Calculated properties

Hf0.46Al0.38Si0.16Ox glass by r2SCAN+rVV10 (remark: a learned potential made the glass) -> constant-volume specific heat (harmonic approximation, 100 K) 0.141 J g⁻¹ K⁻¹, constant-volume specific heat (harmonic approximation, 150 K) 0.221 J g⁻¹ K⁻¹, constant-volume specific heat (harmonic approximation, 200 K) 0.288 J g⁻¹ K⁻¹, constant-volume specific heat (harmonic approximation, 250 K) 0.342 J g⁻¹ K⁻¹, constant-volume specific heat (harmonic approximation, 300 K) 0.384 J g⁻¹ K⁻¹, constant-volume specific heat (harmonic approximation, 400 K) 0.441 J g⁻¹ K⁻¹
amorphous Hf40Zr40Ba20 oxide by r2SCAN+rVV10 (remark: a learned potential made the glass) -> optical relative permittivity ε_opt 4.15, static permittivity εs 19.9
amorphous Al70Si30 oxynitride with 50% N by r2SCAN+rVV10 (remark: a learned potential made the glass; this method failed its lab check; its conductivities tend to be low) -> κAF at 600 K 1.75 W/mK
aluminum-hafnium-oxygen glass (25 at.% Al, 12.5 at.% Hf and 62.5 at.% O), P_{O}, averaged over sites, EF = E_VBM, chemical potentials from black P and the O2 molecule by DFT-r2SCAN (remark: the same calculation in HSE06 failed its lab check; a learned potential made the glass) -> E_f (q = +1) 4.69 eV, E_f (q = 0) 7.18 eV, E_f (q = -1) 9.39 eV
Hf0.42La0.31Zr0.16Ti0.11Ox glass by r2SCAN with HSE06's shift (remark: a learned potential made the glass) -> calculated optical band gap Eg from the Tauc plot 4.644 eV, refractive index at 633 nm 2.101
aluminum calcium silicon oxynitride glass (Al0.66Ca0.2Si0.14O1.125N0.23) by DFT-r2SCAN (remark: a learned potential made the glass) -> ε(0) 9.068
amorphous Ga29As21Ge11Se39 by r2SCAN+rVV10 (remark: a learned potential made the glass; its conductivities tend to be high) -> glass-limit thermal conductivity at room temperature from Cahill's formula 0.44 W/mK, high-temperature k_min from the Cahill model 0.45 W/mK, vL 3.30 km/s, shear wave velocity 1.87 km/s
Fe0.64B0.27Hf0.09 glass by DFT-r2SCAN (remark: a learned potential made the glass) -> constant-volume specific heat (harmonic approximation, 500 K) 0.422 J g⁻¹ K⁻¹, constant-volume specific heat (harmonic approximation, 600 K) 0.430 J g⁻¹ K⁻¹
Fe0.42Co0.34B0.24 glass by DFT-r2SCAN (remark: a learned potential made the glass) -> mass density (ρ) 7.700 g/cc, ⟨CN⟩ 12.225, bond length (mean) 2.428 Å, formation energy -0.013 eV per atom
amorphous Si89Al11 oxynitride with 39% N by r2SCAN+rVV10 (remark: a learned potential made the glass) -> constant-volume specific heat (harmonic approximation, 100 K) 0.211 J g⁻¹ K⁻¹, constant-volume specific heat (harmonic approximation, 150 K) 0.365 J g⁻¹ K⁻¹, constant-volume specific heat (harmonic approximation, 200 K) 0.502 J g⁻¹ K⁻¹, constant-volume specific heat (harmonic approximation, 250 K) 0.619 J g⁻¹ K⁻¹, constant-volume specific heat (harmonic approximation, 300 K) 0.718 J g⁻¹ K⁻¹, constant-volume specific heat (harmonic approximation, 400 K) 0.868 J g⁻¹ K⁻¹
Al0.72Si0.28Ox glass by DFT-r2SCAN (remark: a learned potential made the glass) -> ε(0) 6.936
amorphous Zn71Ga29 oxide by r2SCAN with HSE06's shift (remark: a learned potential made the glass) -> refractive index at 633 nm 1.983